{"formula": "ordered In0.8Ga0.2As0.2Sb0.8", "sg": "Imm2, No. 44", "xc": "N12", "calculated band gap [eV]": 0.0}
{"formula": "Sc2Co3In", "sg": "P63/mmc, No. 194", "xc": "WC", "density of states N(E) averaged over approximately E_F ± 0.4 eV [states/eV per atom]": 1.130, "spin polarization near the Fermi level [%]": -44.32, "largest local magnetic moment (spin contribution) [μB]": 1.159}